First-principles data

HSE06 predicts that RhCoZnSn (110) (space group F-43m) (6.4 Å thin film) (remark: doubtful) has an electron work function of 4.46 eV.

PBEsol gives FePt2Au (110) (space group P4/mmm) (7.8 Å thin film) an electron work function of 5.26 eV.

rVV10 predicts that a sheet of TaWO4 (space group Cm) (1 layer) has an electron work function of 7.28 eV.

PBEsol predicts that a (110) thin film of Sr3Pd2Ge4 (thickness ≈ 8 Å, indices referred to the ordered cell, Ni substituted for the outermost Pd) has an electron work function of 3.39 eV.

r²SCAN gives HT-TiPtGe (001) (3.7 Å thin film) an electron work function of 4.01 eV.

PBEsol gives plutonium(III) chloride (0001) (space group P6_3/m) (6.2 Å thin film) (remark: doubtful) an electron work function of 5.15 eV.

BEEF-vdW gives Pd4Au3 (010) (space group Immm) (9.9 Å thin film) an electron work function of 5.39 eV.

rev-vdW-DF2 predicts that an isolated sheet of ZrNbTe4 (space group C2/m) (1L) has an electron work function of 4.68 eV.

r2SCAN+SOC gives the (110) surface of Rh5Zn4Si (space group P4/mmm) (4.2 Å film) an electron work function of 4.81 eV.

vdW-DF2 gives Ti2IrO5 (100) (space group C2/m) (9.6 Å thin film) an electron work function of 5.96 eV.

PBEsol gives the (001) surface of HfPtGe (space group Pnma) (11.5 Å film) an electron work function of 4.24 eV.

N12 predicts that Pd2AgCuIn (11-20) (space group R3m) (4.3 Å thin film) has an electron work function of 4.07 eV.

optB88-vdW gives BaSrGe3 (100) (space group Cmcm) (9.7 Å thin film) an electron work function of 1.87 eV.

PBEsol gives LaRhPtAl2 (100) (space group P4/nmm) (4.3 Å thin film) an electron work function of 2.82 eV.

r²SCAN predicts that TaNb2 (010) (space group Cmmm) (6.9 Å thin film) has an electron work function of 4.77 eV.

HSE06 predicts that In substituting for Pd in a sheet of PdGeS3 (1 of 4 replaced) (remark: doubtful) has an electron work function of 5.05 eV.

HSE06 gives MgSc2Ir (110) (space group P4/mmm) (8.8 Å thin film) an electron work function of 3.67 eV.

PBEsol predicts that Sc2SiTe (10-10) (space group R-3m) (5.7 Å thin film) has an electron work function of 3.40 eV.

r²SCAN gives the (0001) surface of Nb2V3Mo2 (space group R-3m) (12.5 Å film) an electron work function of 3.82 eV.

LDA predicts that a (001) thin film of LaCuIn2 (thickness ≈ 11 Å, indices referred to the ordered cell, Cd substituted for the outermost In) has an electron work function of 4.08 eV.

MS1 gives BaIrCu (100) (space group C2/m) (10.6 Å thin film) an electron work function of 2.35 eV.

PBEsol gives Zr3IrGa5 (10-10) (space group P-62m) (17.2 Å thin film) an electron work function of 3.62 eV.

LDA predicts that the (100) surface of PdZn3 (space group I4/mmm) (5.5 Å film) has an electron work function of 4.64 eV.

HISS predicts that a (010) thin film of Pt5In (t ≈ 12 Å, outermost Pt atoms replaced with Ni) (remark: doubtful) has an electron work function of 3.59 eV.

r²SCAN gives SrPd2Sb (100) (space group Pnma) (11.6 Å thin film) an electron work function of 4.15 eV.

r²SCAN predicts that the (100) surface of LaNiAgSi2 (space group P4/nmm) (4.2 Å film) has an electron work function of 2.99 eV.

r²SCAN gives a (111) thin film of WMo (t ≈ 7 Å, outermost W atoms replaced with Ru) an electron work function of 4.44 eV.

r2SCAN+rVV10 predicts that La2NiCuGe2 (11-20) (space group P-6m2) (8.3 Å thin film) has an electron work function of 3.76 eV.

r²SCAN gives Mg2Au3Ag3 (100) (space group Immm) (9.6 Å thin film) (remark: doubtful) an electron work function of 4.26 eV.

r²SCAN predicts that the (101) surface of YTi2Rh3 (space group P4/mmm) (8.8 Å film) has an electron work function of 3.59 eV.

PBEsol predicts that CoGaGe (001) (space group P4/nmm) (10.9 Å thin film) has an electron work function of 4.68 eV.

PBEsol gives a (110) thin film of PdAuIn2 (t ≈ 12 Å, outermost In atoms replaced with Cu) an electron work function of 4.87 eV.